compound; functional; remark; result
amorphous C39B31H30 at 1.558 g/cm³; r2SCAN+rVV10; a learned potential made the glass; "Young's modulus E 96.225 GPa; average coordination number 3.730; average bond length d_avg 1.596 angstrom; ΔEf 0.183 eV per atom; P -1.665 GPa"
a-Si0.929N0.071:H (16 at.% H, 2.285 g/cc); r2SCAN+rVV10; a learned potential made the glass; "Young's modulus E 102.173 GPa; average bond length d_avg 2.283 angstrom; ΔEf 0.134 eV per atom; P 1.903 GPa"
a-SiC0.493 (2.376 g/cc); r2SCAN+rVV10; a learned potential made the glass; "Young's modulus E 153.703 GPa; average bond length d_avg 2.089 angstrom; ΔEf 0.293 eV per atom; P -6.388 GPa"
a-Si0.493N0.507:H (33 at.% H, 2.210 g/cc); r2SCAN+rVV10; a learned potential made the glass; "Young's modulus E 101.677 GPa; average bond length d_avg 1.750 angstrom; ΔEf -0.663 eV per atom; P 0.399 GPa"